DFT results

Ba3Zn2Ge4 in C2/m, #12 / r²SCAN / average interband dielectric loss factor ε″ over the 800–2500 nm band 14
Pt2TiSn in Cmcm / r²SCAN / reflectivity for light of wavelength 450 nm 53 % / reflectivity for light of wavelength 550 nm 52 % / reflectivity for light of wavelength 633 nm 54 % / reflectivity for light of wavelength 650 nm 54 %
Y2Ga3Sn in Pmm2, #25 / r²SCAN / smallest gallium–gallium separation d_min 2.39 Å / closest Ga–Sn contact distance 2.57 Å / closest Y–Ga contact distance 3.11 Å
CsCuCdCl6 in P312, #149 / HSE / highest Cu on-site moment magnitude within atom-centered spheres 0.86 Bohr magnetons / highest Cl on-site moment magnitude within atom-centered spheres 0.15 Bohr magnetons
Li2TcO3 in C2/c, #15 / r²SCAN / ΔE_hull 10 meV per atom / cohesion energy 5.00 eV/atom / density 4.99 g/cm3
Ag3NiBr2F6 in C2/m, #12 / r²SCAN+U / average atomic basin volume of silver from Bader analysis 17.4 Å3 / average atomic basin volume of nickel from Bader analysis 7.4 Å3 / average atomic basin volume of bromine from Bader analysis 27.3 Å3 / average atomic basin volume of fluorine from Bader analysis 13.9 Å3
NbBi2 in I4/mcm, #140 / r²SCAN+rVV10 / optical dielectric constant (real part, 633 nm) 7.9 / imaginary part of the dielectric function at 633 nm 24
Cs2PtICl3 in Amm2, #38 / r²SCAN+rVV10 / Cs 5p orbital occupancy per atom 6.0 / centre of gravity of the occupied Cs 5p states with respect to the top of the valence band -7.35 eV / Pt 5d orbital occupancy per atom 8.7 / centre of gravity of the occupied Pt 5d states with respect to the top of the valence band -1.64 eV / I 5p orbital occupancy per atom 5.4 / centre of gravity of the occupied I 5p states with respect to the top of the valence band -1.56 eV